Simulation summary

monoclinic Sr$_2$FeWO$_6$ / r2SCAN / E$_f$: -2.67 eV/atom
Nb2VO3 (P4mm) / r2SCAN / E$_f$: -2.19 eV/atom
Co$_3$Ni (P6$_3$/mmc) / r2SCAN / E$_f$: -0.02 eV/atom
CTeO5 (P21/c) / r²SCAN+rVV10 / E$_f$: -1.11 eV/atom
Mg$_2$ZrV$_2$O$_6$ (Pnma) / r²SCAN+U / E$_f$: -2.87 eV/atom
AgAlO2 (Fmmm) / r2SCAN / E$_f$: -1.99 eV/atom
dehydrated dioptase (CuSiO$_3$) / r²SCAN+U+rVV10 / E$_f$: -2.12 eV/atom
Ni$_3$SnTe$_4$ (P-3m1) / r²SCAN+rVV10 / E$_f$: -0.26 eV/atom